| formula | symmetry | case | method | remark | average electron effective mass [m0] |
|---|---|---|---|---|---|
| 2H-cadmium iodide | P-3m1 | two-dimensional structure, layer count 2 | LAK | - | 0.47 |
| orthorhombic Be<sub>6</sub>ZnCdO<sub>8</sub> | Imm2 | - | vdW-DF | - | 0.44 |
| trigonal Al<sub>6</sub>Sb<sub>5</sub>As | P31m | - | DFT (PBE) | - | 0.13 |
| monoclinic Al<sub>6</sub>P<sub>3</sub>As<sub>2</sub>Sb | C2 | - | LAK | - | 0.30 |
| BeSnAs2 | R3m | - | SCAN | doubtful: the gap is so narrow that the bands may be inverted | 0.03 |
| monoclinic Ga<sub>4</sub>Se<sub>3</sub>S | Cm | two-dimensional structure, number of layers: 1 | GLLB-SC | - | 0.28 |
| cubic Na<sub>3</sub>LiH<sub>4</sub> | Pm-3m | - | r2SCAN+D3(BJ)-ATM | - | 0.63 |
| monoclinic In<sub>5</sub>GaAs<sub>2</sub>P<sub>4</sub> | Pm | - | WC | - | 0.04 |
| orthorhombic Pb<sub>2</sub>LaNbS<sub>2</sub>O<sub>4</sub> | Pmm2 | - | DFT (PBEsol) | - | 0.42 |
| orthorhombic W<sub>2</sub>S<sub>3</sub>Te | Pmc2<sub>1</sub> | - | PBE+D3(BJ) | doubtful | 0.55 |
| BiSbTe3 | P2/m | - | PBE+D3 | doubtful: the gap is so narrow that the bands may be inverted | 0.09 |
| cubic Ca<sub>3</sub>SnTe<sub>4</sub> | Pm-3m | - | DFT (PBEsol) | - | 0.09 |
| TiSn2SiO8 | C2/m | - | DFT (PBE) | doubtful | 1.78 |
| In4SSe2Te | Cm | - | PBE+D3(BJ) | doubtful: the gap is so narrow that the bands may be inverted | 0.06 |
| monoclinic In<sub>2</sub>Al<sub>5</sub>AsSbP<sub>5</sub> | Cm | - | DFT (PBEsol) | - | 0.34 |
| monoclinic HfZrS<sub>4</sub> | C2/m | two-dimensional structure, number of layers: 1 | optB88-vdW | doubtful | 0.48 |
| rhombohedral La<sub>2</sub>AlGaSe<sub>6</sub> | R3 | - | DFT (PBE) | - | 1.01 |
| CaCdI4 | P2/m | sheet, 2 layers | PBE+D3(BJ) | - | 0.45 |
| monoclinic HfSn<sub>2</sub>GeSi<sub>2</sub>N<sub>8</sub> | Pm | - | DFT (PBEsol) | - | 0.30 |
| orthorhombic Na<sub>6</sub>AuAgO<sub>4</sub> | Cmmm | - | DFT (PBE) | doubtful | 0.98 |
| monoclinic ScGaO<sub>3</sub> | C2/m | - | DFT (PBE) | - | 0.45 |
| monoclinic Mg<sub>3</sub>Cd<sub>3</sub>SeTe<sub>5</sub> | Cm | - | DFT-LDA | - | 0.11 |
| Y2ScAlN4 | I4/mmm | - | DFT (PBEsol) | doubtful | 0.22 |
| tetragonal GeO (germanium monoxide) | P4/nmm | two-dimensional structure, layer count 2 | rev-vdW-DF2 | - | 0.38 |